Computed values

LaGaN2 in P3121 | HSEsol | energy of formation: -1.1 eV/atom
monoclinic Au₃CuTi in Cm | r2SCAN | energy of formation: -0.3 eV/atom